Simulation summary

compound, space group, case, functional, result, experiment
theophrastite (H2NiO2), -, "sheet, 1-layer", LDA+U, CBM depth below vacuum 1.53 eV, -
AlN(10-10) surface, -, 5.4 Å slab, PBE+D3, ionisation energy 5.61 eV, "AlN (P63mc): ionisation energy 9.5 eV (air-exposed epitaxial film, unchanged after sputter and anneal, synchrotron ARUPS)"
NaCl-type AsIn(001) surface, -, 14.1 Å slab, PW91, work function 4.57 eV, "AsIn (zincblende, F-43m): work function 4.55 eV"
thortveitite (O7Sc2Si2), -, -, LDA, calculated min. direct gap 4.322 eV, -
LaO, F-43m, -, r2SCAN, a-axis lattice constant 5.654 Å; crystallographic density D_x 5.693 g/cm3; mean nearest-neighbor separation 2.448 Å; average distance d_avg from La to the 4 nearest atoms 2.448 Å, -
O4TiV, Pmn2_1, -, PBE, maximum local spin moment 0.891 μ_B, -
PdTe2(001) surface, Pa-3, 13.5 Å slab, MACE-MPA-0 (machine-learned potential), γ_surf 0.19 J/m², -
RbFeS2, C2/c, "(001) surface, 4.8 Å film", r2SCAN, maximum local spin moment 2.612 μ_B, -
S6Sn2Zr, -, sheet, PBE, mean 2D Young's modulus 54.50 N/m, -
antifluorite Ir2P, -, "Sb at the P position (SbP), site fraction 1/8", optB88-vdW, mean density of states in a window of roughly ±0.4 eV centred on E_F 0.350 states/eV per atom, -
AgCu2Sn(100) surface, Pmn2_1, 6.7 Å slab, revPBE, mean density of states in a window of roughly ±0.2 eV centred on E_F 0.369 states/eV per atom, -
Mg2Cd3Te5, Cm, "neutral Te vacancy (site 3 of 5), 30-atom cell, from the pure elements", MACE-MPA-0 (machine-learned potential), E_form 3.81 eV, -
O8Si3Ti, Immm, -, r2SCAN+rVV10, average electron effective mass 1.58 m0, -
Mg6SeSTe4, C2/m, -, PBEsol, average distance d_avg from Se to the 6 nearest atoms 2.792 Å; average distance d_avg from S to the 6 nearest atoms 2.699 Å, -
HfLaNaO6Zr, Cm, -, PBEsol, E_f -3.33 eV atom⁻¹, -
CSi, P6_3/mmc, "neutral Si vacancy (VSi), supercell of 48 atoms, under silicon-rich conditions", PBE, E_form 1.65 eV, -